## Li7S2Sb (I41md)
DFT-PBE results
total magnetic moment per atom: 0.0 μB/atom

## RbCuSb2Te4 (P21/m)
r²SCAN+rVV10 results
E_f: -0.3 eV atom⁻¹

## O4PTlZn (P21)
DD-r²SCANH with spin-orbit coupling results
computed energy band gap: 6.2 eV

## BeSiZr (P63/mmc)
DFT-r2SCAN results
K_0: 145 GPa

## AsCuPtS3 (P21)
DFT-r2SCAN results
computed energy band gap: 0.0 eV

## K3S2Se (Immm)
DFT-HSE06 results
computed energy band gap: 2.4 eV

## BaMnO6Tc2 (P42mc)
r²SCAN+U results
energy gain of the FM state over the most stable alternative spin configuration: -188 meV per magnetic atom

## CdO6TeTi (P312)
DFT-r2SCAN results
density: 5.75 g cm⁻³
crystal binding energy relative to isolated atoms: 4.70 eV atom⁻¹

## KCuHfSe3 (Cmcm)
TASK results
TASK-calculated energy separation between the lowest direct gap and the fundamental gap: 0.00 eV

## Ni3Ta2 (Immm)
DFT-r2SCAN results
K_0: 223 GPa

## orthorhombic GeNi2
DFT-r2SCAN results
total magnetic moment per atom: 0.0 μB/atom

## Mg3Y5 (Im-3m)
DFT-PBE results
total magnetic moment per atom: 0.0 μB/atom

## AcS3Th (Pnma)
r²SCAN+rVV10 results
density: 7.36 g cm⁻³
energy relative to competing phases: 34 meV atom⁻¹
crystal binding energy relative to isolated atoms: 6.30 eV atom⁻¹
electronic density of states at the Fermi level N(E_F): 0.37 per eV per atom

## LaRhSi (P4/nmm)
DFT-r2SCAN results
average volume per atom: 22 Å3/atom

## BrCu (P6222)
DFT-HSE06 results
computed E_g^dir: 2.13 eV
measured: BrCu (F-43m): band gap 3.08 eV (direct)

## AlCoNiSi (P21)
DFT-PBE results
density: 6.19 g cm⁻³
energy relative to competing phases: 28 meV atom⁻¹
crystal binding energy relative to isolated atoms: 5.04 eV atom⁻¹
electronic density of states at the Fermi level N(E_F): 0.22 per eV per atom